DFT results

We ran r²SCAN+rVV10 shifted to the HSE06 gap on C8H16N4S2 (space group No. 2) and found that its n at 589 nm along the indicatrix axis 34° from the crystallographic c axis is 1.66, its n (λ = 589 nm, E at 25° to b) is 1.79 and its n(589 nm) at 10° from the a axis is 1.99.
When Ca4TiSn3Si4O20 (space group P-1) is calculated with r2SCAN, the mean Bader effective charge QB of Ca is 1.65 e, the mean Bader effective charge QB of Ti is 2.40 e, the mean Bader effective charge QB of Sn is 2.65 e, the mean Bader effective charge QB of Si is 3.31 e and the mean Bader effective charge QB of O is -1.51 e.